Simulation summary

- SiH3 adsorbed on Si-terminated NiSi2(111) precovered with 5.2 CH3 per nm², 1.15 nm² cell: rev-vdW-DF2 minimum Si-Si bond length between adsorbate and surface 2.35 Å, adsorbate Si–H bond length 1.50 Å
- fluorinated β-Ga2O3(010) with 2.9 terminal F and 8.7 μ-F per nm², etch step *GaF3 + HCl(g) → *GaF3-Cl + H (on 1 O), where Cl is shared with Ga (HCl splitting its H-Cl bond), in-plane cell area of 1.37 nm²: r2SCAN+rVV10 (remark: not checked against measurements; other bonds change too; the product isn't quite the equation's; the surface is metastable, as it has a lower form) reaction energy from separated reactants to product -0.99 eV
- rhombohedral lanthanum aluminum oxide [R-3c], rhenium at the aluminum position: r2SCAN meta-GGA (remark: the spin is unsure) number of unpaired electrons (q = -2) 0.0, m_loc(Re), q = +3, PAW-sphere projection 0.74 Bohr magnetons, m_loc(Re), q = +2, PAW-sphere projection 1.51 Bohr magnetons, m_loc(Re), q = +1, PAW-sphere projection 2.30 Bohr magnetons, m_loc(Re), q = 0, PAW-sphere projection 1.60 Bohr magnetons, m_loc(Re), q = -1, PAW-sphere projection 0.84 Bohr magnetons
- HfZrO4 [Pc], Ti on Hf's site next to Y on Zr's site, polar orthorhombic phase, Hf and Zr in alternate (001) planes, charge -1: r2SCAN meta-GGA (remark: such values missed their lab check) O 1s XPS binding energy shift from the pristine host (initial-state approximation, one atom 3.9 Å away from the defect center) -0.35 eV, O 1s XPS binding energy shift from the pristine host (initial-state approximation, one atom 4.0 Å away from the defect center) -0.31 eV
- baddeleyite-type hafnium dioxide, lithium interstitial paired with yttrium at the hafnium position, energetically preferred configuration in each charge state: HSE06 hybrid DFT (remark: not checked against measurements) change in defect formation energy at -1.5% volumetric strain under hydrostatic deformation, charge state 0 179 meV, change in defect formation energy at +1.5% volumetric strain under hydrostatic deformation, charge state 0 -187 meV, change in defect formation energy at -2% biaxial strain in the (001) plane for charge state 0 359 meV, change in defect formation energy at +2% biaxial strain in the (001) plane for charge state 0 -355 meV, ΔE_f (q = 0) at -1% strain under uniaxial stress along [100] 80 meV, ΔE_f (q = 0) at +1% strain under uniaxial stress along [100] -84 meV
- bare Mo(110) surface, gain peak (mostly the antisymmetric stretch of H bonded to B and Mo) in the infrared difference spectrum (after less before, reacting groups only, field normal to the surface, 20 cm-1 line width) of the step BH3 → BH2* + H*, simulation cell of 1.1 nm²: r2SCAN+rVV10 (remark: not checked against measurements; the product may have lower forms) infrared intensity per cell of a single line as high as the gain peak 3.8 km/mol
- luzonite Ga3AlAs4 [P-43m], interstitial F, an ordered alloy, with the pure elements as reservoirs: rev-vdW-DF2 with HSE06 band edges (remark: a lower state may be missing; not checked against measurements) ΔH_f (E_F = E_VBM + E_g/2) -2.76 eV, lowest-formation-energy charge state at midgap -1 e
- silicon carbodiimide nitride [Aea2], niobium at the silicon position: r2SCAN meta-GGA closest niobium–nitrogen distance, charge state +1 1.90 Å, niobium displacement from the lattice site in the +1 charge state 0.16 Å, closest niobium–nitrogen distance, charge state 0 1.97 Å, niobium displacement from the lattice site in the 0 charge state 0.28 Å, closest niobium–nitrogen distance, charge state -1 2.05 Å, niobium displacement from the lattice site in the -1 charge state 0.44 Å
- isolated Cu adatom at the A step of stepped Ag(111) (square microfacet): transition-state theory on RPBE with r2SCAN+rVV10's prefactor (remark: the same calculation in r2SCAN+rVV10 missed its lab check on barriers; only a scale, as the barrier is under 3 kT) Γ_hop per path on the terrace at 25 °C 1.2e+11 s⁻¹, Γ_hop per path on the terrace at 100 °C 2.2e+11 s⁻¹, Γ_hop per path on the terrace at 250 °C 4.1e+11 s⁻¹, Γ_hop per path on the terrace at 400 °C 5.8e+11 s⁻¹
- a single Co adatom on Cu(111) with Mg in a quarter of its top layer: DFT (PBEsol) (remark: not checked against measurements; the added element's arrangement is assumed) adatom migration barrier for hopping in the most favorable direction 0.829 eV, activation barrier for atomic exchange between the adatom and the surface layer 0.873 eV
- amorphous gallium zinc oxide with an atomic Ga:Zn ratio of 5:1, O atom (bonded to 2 Ga and 1 Zn; 3.82 Å from the defect) at an O vacancy holding two H (charge 0; as two H on metals; the missing O was bonded to 3 Ga; nearest metals Ga at 1.8 Å, Ga at 2.1 Å, Ga at 2.2 Å, Ga at 3.1 Å and Zn at 3.4 Å): HSE06 on r2SCAN geometries (remark: such values missed their lab check; a learned potential made the glass) C_Q(¹⁷O) 5.91 MHz
- melt-quenched amorphous InGaZnO4 (quench rate 3 K/ps), O atom (neighbours Zn at 1.88 Å (which has 4 O), In at 2.09 Å (5 O), In at 2.09 Å (6 O)), pristine structure from quench run 8, 1 eV line broadening, absolute energy scale set by the measured peak of ZnO: r2SCAN with half a core hole (remark: not checked against measurements; a learned potential made the glass) O K-edge XANES peak height (absolute cross section, peak 1 of 4) 1.01 Mb, maximum cross-section σ_max of O K-edge absorption peak 2 of 4 0.83 Mb, σ_peak (O K-edge XAS, peak 3 of 4) 0.75 Mb, peak absorption cross section σ_peak at the oxygen K edge (4th peak out of 4) 0.72 Mb
- bare Ru(0001) surface, band of the C-O stretch of CO bonded to W (the higher in wavenumber of 2 such; one mode per cell) at the reacting site before the step W(CO)5* → W(CO)4* + CO* (earlier: W(CO)6 dissociates at its bond to CO), simulation cell of 1.0 nm²: DFT (PBEsol) ⟨d⟩ of the stretching bonds 1.152 Å
- alpha-Al2O3 [R-3c], F on O's site next to Zr on Al's site, charge -1, spin 1/2, about C1 symmetry, nucleus: O with 4 Al at 1.86 to 1.99 Å, 3.27 Å from the atom with the most spin: DD-PBE0 on HSE06 geometries isotropic hyperfine interaction with the oxygen-17 nucleus -22.0 MHz, ¹⁷O dipolar hyperfine coupling T (A∥ = a_iso + 2T) -2.34 MHz, nuclear quadrupole coupling constant of ¹⁷O 2.39 MHz, Voronoi spin population of the atom 0.025 electrons
- wurtzite gallium(III) nitride, missing gallium atom paired with silicon at the gallium position, spin-polarized, total moment 2 μB at charge state 0 and 1 μB at charge state -1: HISS (remark: the spin is unsure; from an extrapolated curve; such barriers missed their lab check, and real ones can be far lower) classical electron capture barrier at charge 0 from the configuration coordinate diagram 0.63 eV, classical hole-capture energy barrier from the crossing of the configuration-coordinate curves, initial charge -1 0.60 eV
- polar o-HfO2 with 12.5% of the cations replaced by Ce, film orientation (001), biaxial strain -2%, alloy model: one Hf28Ce4O64 SQS, domain state: single, tensor axes: 1 = long axis, 3 = P direction from the fluorite reference: r2SCAN+rVV10 (remark: not checked against measurements) elastic stiffness constant C44 96 GPa, elastic stiffness constant C55 97 GPa, elastic stiffness constant C66 141 GPa
- Zr on W's site in amorphous Ni55W45, mean over sites: r2SCAN meta-GGA (remark: not checked against measurements; a learned potential made the glass; only 1 site gave a value) site-substitution energy against elemental bulk Zr and W -0.69 eV
- CHC(O)CCHO(a) → CHCC(CH)O(a) + O(a) on the Ir(100) facet: rev-vdW-DF2 (remark: this method missed its lab check; the barrier may be too low, as DFT didn't follow the whole path) E_a from the adsorbed reactant 1.09 eV
- O-adsorbed GaAs(110) (θ = 13.3 O/nm², initially adsorbate-free surface), removal of one surface atom as GaO(g), cell area 1.35 nm²: r2SCAN+rVV10 (remark: not checked against measurements; a rebuilt layer, which a real surface needn't reach; an upper bound) minimum removal energy over the sites sampled, any ligands coming from the surface 5.53 eV
- hydroxylated anatase TiO2(001) at a terminal OH coverage of 4.7 nm⁻², surface O atom (bonded to Ti, and to Ti of the adsorbate; 0.4 Å below the adsorbate-free surface's top heavy atom) beside the adsorbed product of the step O-H* + TiI4 → O-TiI3* + HI, coverage 0.78 × 10¹⁴ cm⁻²: r2SCAN+rVV10 (remark: the real surface's full reconstruction is left out; the product may have lower forms) bond length d(O-Ti) 1.80 Å, O–Ti bond length to the adsorbate 1.82 Å
- platinum dialuminide [Fm-3m], vacancy-mediated migration of scandium, substitutional on the Al site, paired with an Al vacancy, chemical potentials limited by the elemental phases or spontaneous vacancy formation, competing compounds neglected: RPBE on r2SCAN geometries (remark: the same calculation in r2SCAN missed its lab check; diffusion in real samples may be far faster) E_a for diffusion, equilibrium c_v, Pt-rich 1.52 eV, E_a for diffusion, equilibrium c_v, Al-rich 2.84 eV
- amorphous In-Ga-Zn oxide (In:Ga:Zn = 2:1:3), O atom (neighbours Zn at 1.91 Å (which has 4 O), In at 2.06 Å (5 O), In at 2.14 Å (4 O); 3.15 Å from the defect) at an O vacancy (charge 0; the missing O was bonded to 1 In and 3 Zn; nearest metals In at 1.4 Å, Zn at 1.9 Å, Zn at 2.0 Å, Zn at 2.2 Å and Zn at 3.2 Å): r2SCAN meta-GGA (remark: not checked against measurements; a learned potential made the glass; with the core hole its sign may differ) O 1s binding energy shift in the initial-state approximation, relative to the O mean in the pristine film -0.21 eV, O 1s binding energy shift without final-state effects, relative to the same atom in the absence of the defect -0.56 eV
- amorphous Ta2O5 with a surface OH concentration of 4.7 × 10¹⁴ cm⁻², etch step *Ta + *OH + HF(g) + HF(g) → *Ta-F + HF(g) + H2O(g) (HF turning OH into H2O, with a second HF as the proton's relay), at a site with one Ta that starts bonded to O at 1.88, O at 1.89, O at 1.90, O at 1.91 and O at 2.05 Å, 1.27 nm² cell: r2SCAN+rVV10 (remark: one patch of a glass that a learned potential made; the surface is metastable, as it has a lower form; so low a frequency is only rough) transition-state imaginary frequency ν‡ (lower limit) 58 cm^-1
- bare W(110) surface, gain peak (mostly the antisymmetric deformation of CH3 bonded to C) in the infrared difference spectrum (after less before, reacting groups only, field normal to the surface, 20 cm-1 line width) of the step Ru(dmbd)(CO)3 → Ru(dmbd)(CO)2* + CO* (dmbd = 2,3-dimethylbutadiene), simulation cell of 1.1 nm²: r2SCAN+rVV10 (remark: not checked against measurements; the product may have lower forms) infrared intensity per cell of a single line as high as the gain peak 6.4 km/mol
- metathesis reaction WO(CH3)F3 + Al(CH3)3 → WO(CH3)2F2 + Al(CH3)2F in the gas phase: CCSD(T)//ωB97X-D3(BJ) (remark: not checked against measurements) heat of reaction ΔH at 298 K -58.9 kJ mol⁻¹
- gaseous As(NMe2)2, name: bis(dimethylamido)arsenic: binary-encounter-Bethe (BEB) theory on G0W0 levels//ωB97X-D3(BJ) (remark: not checked against measurements) ionization rate constant K_iz for Maxwellian electrons at T_e = 2 eV 1.3e-15 m³/s, ionization rate constant K_iz for Maxwellian electrons at T_e = 3 eV 7.2e-15 m³/s, ionization rate constant K_iz for Maxwellian electrons at T_e = 5 eV 3.7e-14 m³/s, ionization rate constant K_iz for Maxwellian electrons at T_e = 10 eV 1.7e-13 m³/s
- wurtzite AlN [P63mc], vanadium (V, which isn't a vacancy) on Al's site, net spin 0 μB at charge +2 and 1 μB at charge +1: DD-r2SCAN (remark: such values missed their lab check) emission bandwidth at 0 K for electron capture by a center of charge +2 0.66 eV, PL FWHM (0 K, hole capture, initial charge +1) 0.63 eV
- α-MoO3(010)-supported Co_5 cluster (bare support), most favorable adsorption geometry found, cluster unreacted with the surface: r2SCAN+rVV10 (remark: this method missed its lab check; an atom lies within the surface; the flat form isn't level) per-atom atomization energy of the supported cluster, to free atoms and the bare surface 3.89 eV, ΔE of fission into supported clusters of size 3 and 2 -0.15 eV
- 4H-silicon carbide, titanium at the silicon position paired with magnesium at the silicon position, 4H polytype, charge -1, spin 1/2, on the quasi-cubic site of Si and the quasi-cubic site of Si, about C1 symmetry, nucleus: C with 3 Si at 1.81 to 1.82 Å and 1 Mg at 2.07 Å, 3.47 Å from the atom with the most spin: r2SCAN on HSE06 geometries Voronoi spin population of the atom 0.039 electrons
- calcium-doped monoclinic HfO2, S.G. P21/c, 3.12% cation-site doping, O-site vacancies 1.56% compensating and 1.56% uncompensated, fully relaxed Hf31CaO62 supercell, one special quasi-random structure: r2SCAN+rVV10 ρ 9.916 g/cm³, effective IR-active phonon frequency 345 cm^-1
- α-quartz SiO2 [P3221], vacancy of O next to a vacancy of Si, in its lowest form at each charge: HSE06 hybrid DFT (remark: depends on the cell's size; not checked against measurements) ΔV_rel (q = -1, E_F = E_V) -23.8 Å^3, relaxation volume in charge state -1 with the Fermi level at the conduction band minimum -40.7 Å^3
- rock-salt magnesia, niobium at the magnesium position, spin-polarized, total moment 0 μB at charge state +3 and 1 μB at charge state +2: DD-r2SCAN (remark: such values missed their lab check) Franck–Condon relaxation energy in charge state +3 after a vertical transition from charge state +2 1.34 eV, HR factor, q = +3, starting at the q = +2 geometry 16, effective phonon energy ħΩ in charge state +3, along the +3/+2 configuration coordinate 80 meV, Franck–Condon relaxation energy in charge state +2 after a vertical transition from charge state +3 1.36 eV, HR factor, q = +2, starting at the q = +3 geometry 17, effective phonon energy ħΩ in charge state +2, along the +3/+2 configuration coordinate 77 meV